{"compound": "PdSnSb2", "space_group": "R3m", "method": "WC", "density of states within about 0.2 eV of the Fermi energy [states/eV per atom]": 0.406, "average vF [10⁵ m/s]": 7.171}
{"compound": "rock-salt KF", "system": "+2.4% (111) biaxial strain", "method": "GGA-PBE", "elastic strain energy [meV per atom]": 2.830, "average in-plane stress (tensile positive) [GPa]": 1.124}
{"compound": "BaCo2CO", "space_group": "Fmmm", "method": "RPBE", "density of states within about 0.2 eV of the Fermi energy [states/eV per atom]": 0.469, "maximum local spin moment [μ_B]": 0.027}
{"compound": "In3GaSe4", "space_group": "P3m1", "system": "+2% biaxial strain in the (0001) plane", "method": "PBE+D3(BJ)", "strain along the (0001) plane normal [%]": -1.338}